Simulation summary

formula & space group & system & functional & remark & result \\
\hline
non-crystalline InGaZnO4 & - & Zn atom (neighbours O at 1.88, 1.91, 1.98 and 2.22 Å; nearest metal Zn at 2.93 Å; 3.91 Å from the defect) at interstitial H (charge +1; as a hydroxyl; nearest metals Zn at 2.5 Å, Ga at 2.5 Å, In at 2.6 Å, Zn at 2.6 Å and In at 2.9 Å) & r2SCAN ΔSCF & not checked against measurements; a learned potential made the glass; includes a lasting rearrangement of the glass; without the cell's charged background, about 0.2 eV higher per unit of positive charge & Zn 2p core-level binding energy shift relative to the Zn average in the defect-free film -0.05 eV \\
non-crystalline In–Ga–Zn oxide with [In]:[Ga]:[Zn] = 1:1:4 & - & Zn atom (neighbours O at 1.88, 1.95, 1.99 and 2.00 Å; nearest metal Zn at 2.70 Å; 3.9 Å from the defect) at interstitial H (charge +1; as a hydroxyl; nearest metals Zn at 2.5 Å, In at 2.6 Å, Ga at 2.7 Å, In at 2.8 Å and Zn at 2.9 Å) & r2SCAN ΔSCF & not checked against measurements; a learned potential made the glass; without the cell's charged background, about 0.2 eV higher per unit of positive charge & Zn 2p core-level binding energy shift relative to the Zn average in the defect-free film -0.53 eV \\
amorphous GaZnO_x (Ga/Zn = 1/5) & - & Zn atom (with a share of the trapped electrons; neighbours O at 2.00, 2.00 and 2.18 Å; nearest metal Zn at 2.41 Å; 2.6 Å from the defect) at interstitial H (charge -1; as a hydroxyl; nearest metals Zn at 2.5 Å, Zn at 2.5 Å, Zn at 2.6 Å, Zn at 2.6 Å and Zn at 3.1 Å) & HSE06 ΔSCF on r2SCAN geometries & not checked against measurements; a learned potential made the glass; metals trap two of the electrons, and in HSE06 such forms are almost never as stable as charge +1; includes a lasting rearrangement of the glass; without the cell's charged background, about 0.2 eV higher per unit of positive charge & Zn 2p core-level binding energy shift relative to the Zn average in the defect-free film -0.45 eV \\
Si & - & interstitial F complexed with a substitutional Zn dopant, charge -1, atom: Zn with 1 F at 2.06 Å and 3 Si at 2.31 to 2.33 Å, part of the defect & HSE06 ΔSCF on r2SCAN geometries & such values missed their lab check, which had only other elements; one k-point can split like atoms by about 0.3 eV & Zn 2p XPS chemical shift vs. Zn on the Si site (q = -2) 0.59 eV \\
non-crystalline In–Ga–Zn oxide with [In]:[Ga]:[Zn] = 1:3:6 & - & Zn atom (with a share of the trapped electrons; neighbours O at 1.95, 2.00 and 2.02 Å; nearest metal Zn at 2.62 Å; 1.8 Å from the defect) at an O vacancy (charge 0; the missing O was bonded to 4 Zn; nearest metals Zn at 1.6 Å, Zn at 1.7 Å, Zn at 1.8 Å, Zn at 1.9 Å and Zn at 2.7 Å) & HSE06 ΔSCF on r2SCAN geometries & not checked against measurements; a learned potential made the glass & Zn 2p core-level binding energy shift relative to the Zn average in the defect-free film 0.33 eV \\
amorphous InZnO_x (In/Zn = 1/3) & - & Zn atom (with a share of the trapped electrons; neighbours O at 1.98, 2.06 and 2.15 Å; nearest metal Zn at 2.44 Å; 1.75 Å from the defect) at an O vacancy holding one H (charge -1; as H on metal; the missing O was bonded to 4 Zn; nearest metals Zn at 1.3 Å, Zn at 1.7 Å, Zn at 1.7 Å, Zn at 2.8 Å and In at 3.3 Å) & LAK ΔSCF on r2SCAN geometries & not checked against measurements; a learned potential made the glass; it may ionize in a larger cell; metals trap two of the electrons, and in HSE06 such forms are almost never as stable as charge +1; includes a lasting rearrangement of the glass; without the cell's charged background, about 0.2 eV higher per unit of positive charge & Zn 2p core-level binding energy shift relative to the Zn average in the defect-free film -0.37 eV \\
rutile SnO2 & P42/mnm & Ta on Sn's site next to Zn on Sn's site, charge -1, atom: Zn with 6 O at 2.04 to 2.30 Å, part of the defect & r2SCAN ΔSCF & such values missed their lab check, which had only other elements & Zn 2p XPS chemical shift vs. Zn on the Sn site (q = -2) 0.89 eV; Zn 2p BE shift due to initial-state effects, relative to the Zn-on-Sn defect at q = -2 0.91 eV; final-state screening term in ΔEB(Zn 2p) relative to Zn_Sn(q = -2) -0.02 eV \\
non-crystalline In–Ga–Zn oxide with [In]:[Ga]:[Zn] = 2:1:2 & - & Zn atom (with a share of the trapped electrons; neighbours O at 1.92, 1.97 and 2.08 Å; nearest metal Zn at 2.41 Å; 2.92 Å from the defect) at an O vacancy holding one H (charge -1; as H on metal; the missing O was bonded to 2 In and 2 Zn; nearest metals In at 2.2 Å, In at 2.2 Å, Zn at 2.5 Å, Zn at 2.9 Å and Zn at 3.0 Å) & r2SCAN ΔSCF & not checked against measurements; a learned potential made the glass; it may ionize in a larger cell; metals trap two of the electrons, and in HSE06 such forms are almost never as stable as charge +1; includes a lasting rearrangement of the glass; without the cell's charged background, about 0.2 eV higher per unit of positive charge & Zn 2p core-level binding energy shift relative to the Zn average in the defect-free film -0.39 eV \\